DFT results

ScInSi₂O₇ (No. 5), neutral Si monovacancy, 33-atom cell, from the pure elements by DFT (PBE) → formation energy 14.72 eV
Ti₂N₂ClBr (No. 160), neutral N-on-Cl antisite, 24-atom cell, from the pure elements by PBE+D3(BJ) → formation energy 5.29 eV
Ge3Si7 (P1), neutral Ge vacancy (site 2 of 3), 30-atom cell, Ge-rich by rSCAN (remark: doubtful: it includes the strain energy of another functional's geometry) → formation energy 3.77 eV
MgInAlO4 (Imma), neutral O interstitial, 28-atom cell, from the pure elements by DFT (PBEsol) → formation energy 1.05 eV
Ga2PAs (Pm), neutral Cu interstitial, 24-atom cell, from the pure elements by DFT (LDA) (remark: doubtful: it includes the strain energy of another functional's geometry) → formation energy 1.77 eV
Al₂Pd₃ (No. 139), neutral Al monovacancy, 25-atom cell, Al-rich by DFT (PBEsol) (remark: doubtful: it includes the strain energy of another functional's geometry) → formation energy 2.66 eV
Cd3S2Se (P3m1), neutral Cd interstitial, 36-atom cell, from the pure elements by DFT (PBE) → formation energy 1.83 eV
Ga₂NP (No. 156), neutral P monovacancy (site 1 of 3), 36-atom cell, from the pure elements by PET-OMat-S (machine-learned potential) → formation energy 1.35 eV
hcp Y, neutral single vacancy, 36-atom cell, from the pure elements by DFT (PBEsol) → formation energy 1.95 eV
SrAlGe (P-6m2), neutral Al-on-Ge antisite, 24-atom cell, from the pure elements by DFT (PBEsol) → formation energy 0.80 eV
InGa₃Al₂N₆ (No. 156), neutral In-on-Ga antisite (site 2 of 3), 36-atom cell, from the pure elements by TPSS (remark: doubtful: it includes the strain energy of another functional's geometry) → formation energy 1.70 eV
SiGe₅N₈ (No. 6), neutral Ge monovacancy (site 2 of 5), 28-atom cell, from the pure elements by DFT (r2SCAN) (remark: doubtful: it includes the strain energy of another functional's geometry) → formation energy 9.26 eV
Ga3AlO6 (Cm), neutral O vacancy (site 5 of 6), 30-atom cell, from the pure elements by MACE-MPA-0 (machine-learned potential) → formation energy 5.79 eV
tetragonal SrC₂, neutral H in an interstitial position, 24-atom cell, C-rich by DFT (PBE) → formation energy 0.64 eV
ZrSiO (No. 129), neutral Si monovacancy, 24-atom cell, from the pure elements by DFT (PBEsol) → formation energy 0.99 eV
ScGe₂SbTe₅ (No. 156), neutral Sb-on-Ge antisite (site 2 of 2), 36-atom cell, from the pure elements by DFT (LDA) → formation energy 0.65 eV
Nb₂InC MAX phase (No. 194), neutral interstitial In, 32-atom cell, from the pure elements by MACE-MPA-0 (machine-learned potential) → formation energy 4.85 eV
BiSc₂InN₄ (No. 123), neutral Bi monovacancy, 32-atom cell, from the pure elements by DFT (PBEsol) → formation energy 0.08 eV
Na₃SbO₃ (No. 217), neutral O monovacancy, 28-atom cell, from the pure elements by MACE-MPA-0 (machine-learned potential) → formation energy 4.27 eV
TaW2 (Fmmm), neutral Ta-on-W antisite, 36-atom cell, W-rich by DFT (r2SCAN) → formation energy 0.25 eV
Cu, neutral interstitial Cu, 27-atom cell, from the pure elements by DFT (PBEsol) (remark: doubtful) → formation energy 5.36 eV
HfZr₂TiO₈ (No. 82), neutral O monovacancy (3-fold site), 24-atom cell, from the pure elements by TPSS (remark: doubtful: it includes the strain energy of another functional's geometry) → formation energy 5.75 eV
Cd₂Zn₄S₃Te₃ (No. 8), neutral Cd monovacancy (next to 2 S and 2 Te), 36-atom cell, from the pure elements by DFT (PBE) → formation energy 1.79 eV
Ge₂Si₃ (No. 44), neutral Si monovacancy (site 3 of 6), 30-atom cell, Ge-rich by r²SCAN+rVV10 → formation energy 3.55 eV